{"compound": "Fe1 Ga2 Te4", "space_group": "P-42m", "system": "(001) in-plane biaxial strain of +2%", "method": "PBE", "lattice constant a [Å]": 6.094, "lattice constant c [Å]": 5.973, "density [g/cm³]": 5.283, "mean distance to the nearest neighbour [Å]": 2.630, "shortest distance from Te to its first shell of neighbours [Å]": 2.600, "longest distance from Te to its first shell of neighbours [Å]": 2.704}
{"compound": "W2CrN3", "space_group": "P-6m2", "system": "at 4 GPa", "method": "LDA", "lattice constant a [Å]": 2.793, "lattice constant c [Å]": 8.185, "density [g/cm³]": 13.86, "mean distance to the nearest neighbour [Å]": 2.096, "mean distance from the W site to its 6 nearest neighbours [Å]": 2.140}
{"compound": "Ag1 Al1", "space_group": "R-3m", "system": "+1.6% uniaxial deformation along [0001]", "method": "PBE", "lattice constant a [Å]": 2.952, "lattice constant c [Å]": 13.57, "density [g/cm³]": 6.557, "mean distance to the nearest neighbour [Å]": 2.832, "shortest distance from Ag to its first shell of neighbours [Å]": 2.832, "longest distance from Ag to its first shell of neighbours [Å]": 2.952}
{"compound": "Ti2Ni2GeSi3", "space_group": "Pm", "system": "+1% biaxial strain in the (001) plane", "method": "PBE", "lattice constant a [Å]": 5.970, "lattice constant b [Å]": 2.933, "lattice constant c [Å]": 6.519, "density [g/cm³]": 5.382, "mean distance to the nearest neighbour [Å]": 2.425, "shortest distance from Ti to its first shell of neighbours [Å]": 2.586}
{"compound": "NbMoN2", "space_group": "Imm2", "system": "-1.5% biaxial strain in the (001) plane", "method": "r2SCAN", "lattice constant a [Å]": 2.871, "lattice constant b [Å]": 11.24, "lattice constant c [Å]": 5.082, "density [g/cm³]": 8.780, "mean distance to the nearest neighbour [Å]": 2.180, "shortest distance from Mo to its first shell of neighbours [Å]": 2.179}
{"compound": "Ag1 Cu1 Pd1 Sn1", "space_group": "Pm", "system": "(100) in-plane biaxial strain of -2.4%", "method": "r2SCAN", "lattice constant a [Å]": 5.201, "lattice constant b [Å]": 4.412, "lattice constant c [Å]": 5.601, "density [g/cm³]": 10.25, "mean distance to the nearest neighbour [Å]": 2.706, "shortest distance from Cu to its first shell of neighbours [Å]": 2.693}
{"compound": "Al1 As1 O4", "space_group": "I-4", "method": "PBEsol", "lattice constant a [Å]": 5.122, "lattice constant c [Å]": 7.565, "density [g/cm³]": 2.776, "mean distance to the nearest neighbour [Å]": 1.706, "shortest distance from As to its first shell of neighbours [Å]": 1.696, "longest distance from As to its first shell of neighbours [Å]": 1.696, "lab value": "Al1 As1 O4 (alarsite, P3121): density = 3.32 g/cm³"}
{"compound": "Li1 Mo2 Na1 O4", "space_group": "C2/m", "system": "(100) in-plane biaxial strain of +1.6%", "method": "PBEsol", "lattice constant a [Å]": 11.01, "lattice constant b [Å]": 2.856, "lattice constant c [Å]": 5.151, "density [g/cm³]": 5.915, "mean distance to the nearest neighbour [Å]": 2.099, "shortest distance from O to its first shell of neighbours [Å]": 2.053}